We ran r2SCAN on an O atom (bonded to 4 In; 3.51 Å from the defect) at interstitial H (charge -1; as H on metal; nearest metals In at 2.1 Å, In at 2.2 Å, In at 2.4 Å, In at 2.5 Å and In at 3.2 Å) in amorphous form of In2O3 (remark: such values missed their lab check; a learned potential made the glass; usually not the lowest form at this charge; includes a lasting rearrangement of the glass) and found that its C_Q (e²qQ/h) of ¹⁷O is -1.81 MHz and its η (EFG) is 0.82.
When SiH2I adsorbate on CoSi2(111) (Si termination) precovered with diisopropylacetamidinate at 1.3 nm⁻² (1.49 nm² cell, iPr-amd: N,N'-diisopropylacetamidinate) is calculated with rev-vdW-DF2, the net adsorbate charge (Bader partitioning of the electron density) is -0.19 e, the change in surface work function after adsorption is 0.12 eV and the ω_max of the adsorbate (harmonic) is 2150 cm-1.